Q: What does MS2 give for a sheet of HfSTe (+2% in-plane biaxial strain) (remark: doubtful)?
A: The IP is 5.03 eV.

Task: estimate the HSE06@PBE result for the (11-20) surface of MgCdTe2 (R3m) (6.9 Å film).
Answer: IP 5.92 eV

Task: estimate the GGA-PBE result for the (100) face of ordered Si1.5Ge0.5C (Imm2) (9.6 Å thin film).
Answer: IP 5.20 eV

Task: estimate the HSE06@PBE result for the (11-20) face of ordered Ga0.75Al0.25N (P3m1) (8.0 Å thin film).
Answer: IP 6.61 eV

Q: What does HSE06@PBE give for the (001) face of clausthalite (lead selenide) (12.4 Å thin film)?
A: The IP is 4.76 eV.

Task: estimate the GGA-PBEsol result for the (010) face of Li2LuBiS4 (C2/m) (9.6 Å thin film).
Answer: IP 4.99 eV

Q: What does GGA-PBE give for the (11-20) face of InAl2N3 (P3m1) (8.1 Å thin film)?
A: The IP is 5.14 eV.

Task: estimate the r²SCAN result for the (11-20) surface of HfSiC2 (R3m) (8.2 Å film).
Answer: IP 3.84 eV

Task: estimate the GGA-PBEsol result for the (010) face of aluminum niobate (Cmmm) (9.7 Å thin film).
Answer: IP 7.06 eV

Task: estimate the PBE+D3(BJ) result for a sheet of PtSSe (P21/m) (1-layer).
Answer: IP 5.87 eV

Task: estimate the GGA-PBE result for the (010) face of HfSnO4 (P21/m) (3.4 Å thin film).
Answer: IP 7.86 eV

Q: What does HSE06@PBE give for a (010) film of hafnium oxide (about 8 Å thick, with tungsten in place of the outermost hafnium)?
A: The IP is 6.09 eV.